At the PET-OMat-S+D3(BJ) (machine-learned potential) level, Au2HgSiS2Se2 (space group Fmm2) shows a V/N of 23 Å^3/atom. According to PET-MAD-S 1.6 (machine-learned potential), Ni2Se3 (space group R-3) (biaxial ε_∥ = -1%, (0001) plane) has a V/N of 17 Å^3/atom.